monoclinic Ba₂ZnO₂I₂ (C2/m, monoclinic) by PET-MAD-S 1.6 (machine-learned potential) => arithmetic mean of the Voigt and Reuss shear moduli 16.62 GPa, Young's modulus (Voigt–Reuss–Hill average) 42.53 GPa, VRH Poisson's ratio 0.279, longitudinal acoustic velocity (polycrystalline average) 3.193 km s⁻¹, transverse wave speed c_T in a polycrystalline solid 1.767 km s⁻¹, Debye temperature from elastic wave velocities 193.3 K
Li4OCl2 (I4/mmm) by GGA-PBEsol => arithmetic mean of the Voigt and Reuss shear moduli 28.21 GPa, Young's modulus (Voigt–Reuss–Hill average) 69.93 GPa, elastic stiffness c11 85.50 GPa, elastic stiffness c12 21.04 GPa, elastic stiffness c13 28.27 GPa
BaSrNi2O6 (Fm-3m) by PET-OMat-S (machine-learned potential) => arithmetic mean of the Voigt and Reuss shear moduli 38.76 GPa, Young's modulus (Voigt–Reuss–Hill average) 103.6 GPa, maximum zone-centre vibrational frequency of the computational cell 472.3 cm⁻¹, VRH Poisson's ratio 0.337, longitudinal acoustic velocity (polycrystalline average) 5.210 km s⁻¹, transverse wave speed c_T in a polycrystalline solid 2.586 km s⁻¹
Al3PAsSb (Cm) by GGA-PBEsol => arithmetic mean of the Voigt and Reuss shear moduli 36.96 GPa, Young's modulus (Voigt–Reuss–Hill average) 94.10 GPa, VRH Poisson's ratio 0.273, Vickers hardness H_V from an empirical formula 5.580 GPa, longitudinal acoustic velocity (polycrystalline average) 5.763 km s⁻¹
tetragonal K₅NaO₂Po (P4/mmm, tetragonal) by GGA-PBEsol => arithmetic mean of the Voigt and Reuss shear moduli 8.39 GPa, Young's modulus (Voigt–Reuss–Hill average) 22.07 GPa, elastic stiffness c11 36.20 GPa, elastic stiffness c12 8.68 GPa, elastic stiffness c13 15.11 GPa
HgGa4P4Se (R3m) by PET-MAD-S 1.6 (machine-learned potential) => arithmetic mean of the Voigt and Reuss shear moduli 40.32 GPa, Young's modulus (Voigt–Reuss–Hill average) 101.8 GPa, elastic stiffness c11 129.0 GPa, elastic stiffness c12 41.60 GPa, elastic stiffness c13 35.89 GPa, elastic stiffness c33 161.2 GPa
rhombohedral Sn₄GeSi₃ (R3m, rhombohedral) by GFN1-xTB (tight binding) => arithmetic mean of the Voigt and Reuss shear moduli 15.11 GPa, Young's modulus (Voigt–Reuss–Hill average) 40.46 GPa, elastic stiffness c11 53.36 GPa, elastic stiffness c12 25.52 GPa, elastic stiffness c13 36.07 GPa, elastic stiffness c33 99.98 GPa
tetragonal YIrAl₄Si₂ (P4/mmm, tetragonal) by PET-OMAD-S (machine-learned potential) => arithmetic mean of the Voigt and Reuss shear moduli 46.58 GPa, Young's modulus (Voigt–Reuss–Hill average) 121.8 GPa, elastic stiffness c11 163.1 GPa, elastic stiffness c12 73.32 GPa, elastic stiffness c13 77.71 GPa, elastic stiffness c33 162.4 GPa
rhombohedral In₆GaSbAs₆ (R3m, rhombohedral) by PET-OMAD-S (machine-learned potential) => arithmetic mean of the Voigt and Reuss shear moduli 26.14 GPa, Young's modulus (Voigt–Reuss–Hill average) 67.38 GPa, elastic stiffness c11 93.85 GPa, elastic stiffness c12 35.29 GPa, elastic stiffness c13 29.77 GPa, elastic stiffness c33 100.8 GPa
rhombohedral Ca₂AuO₂Cl (R3̄m, rhombohedral) by PET-MAD-S 1.6 (machine-learned potential) => arithmetic mean of the Voigt and Reuss shear moduli 22.57 GPa, Young's modulus (Voigt–Reuss–Hill average) 60.53 GPa, elastic stiffness c11 99.92 GPa, elastic stiffness c12 51.15 GPa, elastic stiffness c13 39.77 GPa, elastic stiffness c33 109.6 GPa
Mg4SnGeO8 (P3m1) by MACE-MPA-0 (machine-learned potential) => arithmetic mean of the Voigt and Reuss shear moduli 38.26 GPa, Young's modulus (Voigt–Reuss–Hill average) 102.1 GPa, elastic stiffness c11 140.9 GPa, elastic stiffness c12 79.47 GPa, elastic stiffness c13 56.32 GPa, elastic stiffness c33 285.8 GPa
trigonal MgGeSnS₃ (P3m1, trigonal) by GGA-PBEsol => arithmetic mean of the Voigt and Reuss shear moduli 38.93 GPa, Young's modulus (Voigt–Reuss–Hill average) 98.60 GPa, elastic stiffness c11 118.2 GPa, elastic stiffness c12 39.83 GPa, elastic stiffness c13 51.54 GPa